Simulation summary

| Formula | Symmetry | Theory | Result |
|---|---|---|---|
| monoclinic Cm2Ta2O7Cl2 | C2/m | r²SCAN | E above hull 0.0 meV atom⁻¹; atomisation energy per atom 6.74 eV atom⁻¹; density ρ 9.09 g cm⁻³; net magnetisation 0.00 μB per formula unit; SOC-corrected formation energy -3.189 eV atom⁻¹ |
| rhombohedral Sc4PdCu2Zn | R-3m | r²SCAN | imaginary part of the interband dielectric function at 3 eV 7.9; imaginary part of the interband dielectric function at 5 eV 9.7 |